First-principles data

| Compound | Symmetry | Method | Lowest zone-center optical phonon frequency (negative if imaginary) [1/cm] |
|---|---|---|---|
| Ga2PSb | P-4m2 | DFT-PBEsol | 69.80 |
| ZrSiGeO6 | #3 | rigid-ion Morse (force field) | -38.61 |